formula	space group	case	functional	mode kinetic energy fraction on the defect H	normalized kinetic energy distribution (KED) weight in the mode for a neighboring O atom 0.97 Å away from the defect's H
polar orthorhombic HfO2	Pca2_1	substitutional yttrium impurity at the hafnium site adjacent to the hydrogen interstitial, charge 0, C1 symmetry, local vibrational mode: the highest of 2, mainly a stretch of O-H	r2SCAN	0.94	0.06